First-principles data

formula	case	method	remark	result
aqueous Ge-O scission with HBr as the etching species (Ge(OH)3-OGe(OH)3 cluster for GeO2)	1 M pre-complexed etchant, +3 explicit H2O, associative route	LC-ωPBE-D3(BJ)/SMD//B3LYP-D4	this method missed its lab check; the change with temperature is unreliable	log10(k_Eyring/s⁻¹) per bond at 80 °C with 1 mol/L pre-associated etchant 4.7
aqueous etch step in which H3PO4 breaks the Si-O bond of the Ga-silicate cluster Si(OH)3-OGa(OH)2(H2O)	microsolvated by 3 extra waters, 1 mol/L etchant, associative route	ωB97M-V/C-PCM//B3LYP-D4	this method missed its lab check; the change with temperature is unreliable; the metal has fewer neighbors than in many solids, so may react far more easily than its film; the metal may hold too few waters; forms with a further bridge, which can be much lower, were left out	log10(k_Eyring/s⁻¹) per bond at 80 °C with 1 mol/L etchant 1.8; log10(k_Eyring/s⁻¹) per bond at 160 °C with 1 mol/L etchant 2.5
splitting of the Si–Si bond of the SiGeSn model cluster Si(SiH3)(SnH3)(OH)-SiH3 on reaction with the F⁻ anion under aqueous conditions	microsolvated by 3 extra waters, 1 mol/L etchant, associative route	LC-ωPBE-D3(BJ)/SMD//B3LYP-D4	this method missed its lab check; the change with temperature is unreliable	log10(k_Eyring/s⁻¹) per bond at 80 °C with 1 mol/L etchant -2.1
aqueous HF/acetic acid etch step that breaks the Si-Ge bond of the SiGe model cluster Si(GeH3)(OH)2-GeH3	1 M pre-complexed etchant, +3 explicit H2O, associative route	r2SCAN-D4/SMD//B3LYP-D4	this method missed its lab check; the change with temperature is unreliable; ωB97M-V's barriers for Ge and SiGe are far above those from measured etch rates	log10(k_Eyring/s⁻¹) per bond at 80 °C with 1 mol/L pre-associated etchant 4.1
the aqueous cleavage of the Si-N bond of Si(NH2)3-N(SiH3)2 (a cluster model of silicon nitride) by HF with H3O⁺	3 further explicit waters, etchant at 1 mol/L, its parts already together, associative path	DLPNO-CCSD(T)/CBS//B3LYP-D4 plus ωB97M-V/SMD solvation	this method missed its lab check; the change with temperature is unreliable; probably overstates the barrier, as another protonated group would leave first; ωB97M-V's Si-N barriers are far below those from measured etch rates	log10(k_Eyring/s⁻¹) per bond at 80 °C with 1 mol/L pre-associated etchant -0.5
Ge–Ge bond rupture on HF2⁻ attack in aqueous medium (germanium represented by the cluster Ge(OH)3–GeH3)	microsolvated by 3 extra waters, 1 mol/L etchant, associative route	LC-ωPBE-D3(BJ)/SMD//B3LYP-D4	this method missed its lab check; the change with temperature is unreliable; ωB97M-V's barriers for Ge and SiGe are far above those from measured etch rates	log10(k_Eyring/s⁻¹) per bond at 80 °C with 1 mol/L etchant -12.0
scission of the Si-N bond of SiH(OH)2-NHSiH3 (a Si3N4 model cluster) by HF2⁻ in aqueous solution	microsolvated by 3 extra waters, 1 mol/L etchant, associative route	LC-ωPBE-D3(BJ)/SMD//B3LYP-D4	this method missed its lab check; the change with temperature is unreliable; ωB97M-V's Si-N barriers are far below those from measured etch rates	log10(k_Eyring/s⁻¹) per bond at 80 °C with 1 mol/L etchant 2.5
aqueous cleavage of the Si-N bond of Si(NH2)3-N(SiH3)2 (a cluster model of silicon nitride) by HO2⁻ (keeping its O-O bond)	microsolvated by 3 extra waters, 1 mol/L etchant, associative route	LC-ωPBE-D3(BJ)/SMD//B3LYP-D4	this method missed its lab check; the change with temperature is unreliable; ωB97M-V's Si-N barriers are far below those from measured etch rates	log10(k_Eyring/s⁻¹) per bond at 80 °C with 1 mol/L etchant -0.5
aqueous Al-Sb scission with HBr as the etching species (Al(OH)2(H2O)-SbH2 cluster for AlSb)	via initial addition of the incoming ligand to the metal, 1 M etchant as a preformed complex, 3 added explicit waters	r2SCAN-D4/SMD//B3LYP-D4	this method missed its lab check; the change with temperature is unreliable; the metal has fewer neighbors than in many solids, so may react far more easily than its film; the metal may hold too few waters; ωB97M-V's barriers on metals are below measured ones	log10(k_Eyring/s⁻¹) per bond at 80 °C with 1 mol/L pre-associated etchant 6.4
aqueous cleavage of the Al-F bond of [AlF(H2O)4-F]⁺ by F⁻	with 3 extra explicit water molecules and 1 M etchant, route where the new group first attaches to the metal	DLPNO-CCSD(T)/CBS//B3LYP-D4 plus ωB97M-V/SMD solvation	this method missed its lab check; the change with temperature is unreliable; ωB97M-V's barriers on metals are below measured ones	log10(k_Eyring/s⁻¹) per bond at 80 °C with 1 mol/L etchant 2.6
aqueous cleavage of the Si-O bond of SiF2-O in the ring SiF2O(SiH2O) (a cluster model of strained SiO2) by F⁻	microsolvated by 3 extra waters, 1 mol/L etchant, associative route	ωB97M-V/C-PCM//B3LYP-D4	this method missed its lab check; the change with temperature is unreliable; rough, as its top isn't a saddle	log10(k_Eyring/s⁻¹) per bond at 80 °C with 1 mol/L etchant 5.0
the aqueous cleavage of the Si-O bond of Si(OH)3-OPO(OH)2 (a cluster model of phosphosilicate glass) by acid hydrolysis with H3O⁺	3 further explicit waters, etchant at 1 mol/L, associative path	r2SCAN-D4/SMD//B3LYP-D4	this method missed its lab check; the change with temperature is unreliable; probably too high, as the hydronium must stay beside the bond	log10(k_Eyring/s⁻¹) per bond at 80 °C with 1 mol/L etchant 4.2; log10(k_Eyring/s⁻¹) per bond at 160 °C with 1 mol/L etchant 3.7
reaction in which solvent water hydrolyzes the Ge–N bond of a Ge(OH)3-NHGe(OH)3 cluster mimicking an oxidized germanium nitride surface	associative route in pure H₂O, 3 explicit waters in addition to the reactants	PBE0-D3(BJ)/SMD//B3LYP-D4	this method missed its lab check; the change with temperature is unreliable	log10 of the per-bond transition state theory rate in s⁻¹ at 80 °C in pure H2O 3.1; log10 of the per-bond transition state theory rate in s⁻¹ at 160 °C in pure H2O 3.1
the aqueous cleavage of the Si-N bond of Si(NHSiH3)3-NH2 (a cluster model of silicon nitride) by water	3 further explicit waters, in pure water, associative path	r2SCAN-D4/SMD//B3LYP-D4	this method missed its lab check; the change with temperature is unreliable; ωB97M-V's Si-N barriers are far below those from measured etch rates	log10 of the per-bond transition state theory rate in s⁻¹ at 80 °C in pure H2O 0.1; log10 of the per-bond transition state theory rate in s⁻¹ at 160 °C in pure H2O 0.8
the aqueous cleavage of the Si-H bond of Si(GeH3)F2-H (a cluster model of SiGe) by OH⁻	3 further explicit waters, etchant at 1 mol/L, associative path	DLPNO-CCSD(T)/CBS//B3LYP-D4 plus ωB97M-V/SMD solvation	this method missed its lab check; the change with temperature is unreliable; another path, with a much lower barrier, may be taken instead	log10(k_Eyring/s⁻¹) per bond at 80 °C with 1 mol/L etchant 0.9
H3PO4-aided breaking of the Si-Si bond by H2O under aqueous conditions in silicon modeled as the cluster SiH(SiH3)(OH)-SiH3	microsolvated by 3 extra waters, 1 mol/L etchant, associative route	ωB97M-V/C-PCM//B3LYP-D4	this method missed its lab check; the change with temperature is unreliable	log10(k_Eyring/s⁻¹) per bond at 80 °C with 1 mol/L etchant -4.9; log10(k_Eyring/s⁻¹) per bond at 160 °C with 1 mol/L etchant -3.5